When an O atom (bonded to 3 In and 1 Ga; 3.47 Å from the defect) at an O vacancy holding two H (charge +2; as one H on metal and a hydroxyl; the missing O was bonded to 2 In, 1 Ga and 1 Zn; nearest metals In at 2.0 Å, Zn at 2.1 Å, Ga at 2.3 Å, In at 2.8 Å and Zn at 3.2 Å) in amorphous InGaZnO4 is calculated with HSE06 on r2SCAN geometries (remark: such values missed their lab check; a learned potential made the glass; the sign means little, as η is near 1), the NQCC C_Q for ¹⁷O is -1.58 MHz.